Simulation summary

formula  system  theory  remark  reactive adsorption energy E$_{ads}$ vs. gas-phase adsorbate (more negative = stronger binding) [eV]
SiH2 adsorbed on Si(100)-(2×1), with one OH and one H on each dimer, and every OH on the same side of the row  coverage 0.85 per nm², reacted: SiOH3 (with OH from the surface, on Si)  RPBE-D3//r²SCAN+rVV10  not checked against measurements; other products may be lower  -2.95
SiH$_3$Cl on an initially clean (110) surface of RuAl  coverage 1.00 per nm², reacted: split into SiH (on Ru), 2 × H (on Ru) and Cl (on Al and Ru), 2 Si-H and 1 Si-Cl bonds opened  RPBE  the same calculation in r2SCAN+rVV10 missed its lab check; other products may be lower  -2.79